Calculated properties

| Compound | Space group | Theory | Shear elastic modulus [GPa] | Young modulus [GPa] | Poisson coefficient | ρ [g/cc] | Bulk modulus B [GPa] | Universal anisotropy factor A$_U$ |
|---|---|---|---|---|---|---|---|---|
| MnFeSi$_2$ | P4/mmm | r²SCAN | 118 | 306 | 0.30 | 6.67 | 251 | 0.03 |
| Cu$_3$TeS$_3$F | R3m | r²SCAN | 20.5 | 55.9 | 0.36 | 4.87 | 67.1 | 1.6 |
| Sr$_8$Sb$_5$Te | I-4 | r²SCAN+rVV10 | 20.7 | 52.2 | 0.26 | 4.86 | 36.3 | 0.40 |
| Mg$_4$CuAg | I422 | r²SCAN | 20.0 | 53.8 | 0.35 | 3.89 | 57.9 | 5.0 |
| BiGaO$_3$ | R3c | r²SCAN | 39.2 | 106 | 0.35 | 8.95 | 113 | 9.2 |
| MgZnTe2 | I-42d | r²SCAN+rVV10 | 17.7 | 46.9 | 0.33 | 4.66 | 44.8 | 0.78 |
| TiW5Cr6 | Immm | r²SCAN | 119 | 311 | 0.30 | 13 | 263 | 0.39 |
| AgMnSnS₄ | #74 | r²SCAN | 24.3 | 65.4 | 0.34 | 4.63 | 68.8 | 1.1 |